First-principles data

Within hybrid DFT (HSE06), K3LiNp2S6 (#12) is found to have a calculated Eg of 2.54 eV.
NpZn3As3 (R-3) was studied in hybrid DFT (HSE06), where its calculated Eg equals 0.54 eV.
La6Ge3S14 (#143) was studied in hybrid DFT (HSE06), where its calculated Eg equals 1.93 eV.
C17H18O2 (#4) was studied in hybrid DFT (HSE06), where its calculated Eg equals 4.42 eV.